First-principles data

At the r2SCAN meta-GGA level, an O vacancy in amorphous In-Ga-Zn oxide (In:Ga:Zn = 3:2:1) (Fermi level at the conduction band minimum, against ½O2) (remark: a learned potential made the glass; not checked against measurements; some of its traps are shallow in r2SCAN, and may ionise in a larger cell) shows a standard deviation of the defect formation energy across sites (q = 0) of 0.38 eV.

At the r2SCAN meta-GGA level, interstitial oxygen in amorphous indium gallium zinc oxide (In:Ga:Zn = 10:1:1) (Fermi level at the conduction band minimum, against ½O2) (remark: a learned potential made the glass; not checked against measurements, and a related check on crystals missed) shows a standard deviation of the defect formation energy across sites (q = 0) of 0.16 eV and a standard deviation of the defect formation energy across sites (q = -2) of 0.33 eV.

According to DD-PBE0, H_O (one H on an O site) in amorphous In-Ga-Zn oxide with In:Ga:Zn = 2:1:3 (Fermi level at the conduction band minimum, against ½O2 and ½H2) (remark: a learned potential made the glass; not checked against measurements; some of its traps are shallow in r2SCAN, and may ionise in a larger cell) has a standard deviation of the defect formation energy across sites (q = -1) of 0.57 eV.

At the DD-PBE0 level, interstitial H in amorphous In-Ga-Zn oxide (In:Ga:Zn = 4:1:1) (Fermi level at the conduction band minimum, against ½H2) (remark: a learned potential made the glass; not checked against measurements; some of its traps are shallow in r2SCAN, and may ionise in a larger cell) shows a standard deviation of the defect formation energy across sites (q = -1) of 0.40 eV.

According to HSE06 (relaxed in HSE06), interstitial hydrogen in amorphous indium gallium zinc oxide (In:Ga:Zn = 2:1:1) (Fermi level at the conduction band minimum, against ½H2) (remark: a learned potential made the glass; not checked against measurements) has a standard deviation of the defect formation energy across sites (q = +1) of 0.23 eV and a σ(E_form) over sites (q = -1, hydride only at q = -1) of 0.24 eV.

At the HSE06 (relaxed in HSE06) level, interstitial H in a-InGaZnO4 at a reduced density of 5.24 g/cm³ (Fermi level at the conduction band minimum, against ½H2) (remark: a learned potential made the glass; not checked against measurements) shows a standard deviation of the defect formation energy across sites (q = +1) of 0.24 eV and a σ(E_form) over sites (q = -1, hydride only at q = -1) of 0.29 eV.

At the HSE06 (relaxed in HSE06) level, N on O's site in amorphous In-Ga-Zn oxide (In:Ga:Zn = 2:3:1) (Fermi level at the conduction band minimum, against ½N2 and ½O2) (remark: a learned potential made the glass; not checked against measurements, and a related check on crystals missed) shows a standard deviation of the defect formation energy across sites (q = +1) of 0.46 eV, a standard deviation of the defect formation energy across sites (q = 0) of 0.16 eV and a standard deviation of the defect formation energy across sites (q = -1) of 0.16 eV.

According to r2SCAN meta-GGA, chlorine substituting for oxygen in amorphous indium gallium zinc oxide (In:Ga:Zn = 4:2:3) (Fermi level at the conduction band minimum, against ½Cl2 and ½O2) (remark: a learned potential made the glass; not checked against measurements; some of its traps are shallow in r2SCAN, and may ionise in a larger cell) has a standard deviation of the defect formation energy across sites (q = -1) of 0.70 eV.